Simulation summary

Calculations on MoSe3 (molybdenum triselenide) in P6_322 with hybrid DFT (HSE06) (remark: doubtful: the cell's symmetry or starting geometry may have kept it from a lower structure; without LO-TO splitting) yield a top zone-centre optical mode of 288 cm-1.